[r²SCAN+rVV10] Pca2_1 Hf0.5Zr0.5O2:V with 12.5% V and 3.12% charge-compensating vacancies, both on the cation sublattice, stress-free, one quasi-random Zr14Hf13V4O64 cell: mean net Bader charge of V = 2.34 e, mean net Bader charge of Hf = 2.73 e, mean net Bader charge of Zr = 2.68 e, mean net Bader charge of O = -1.29 e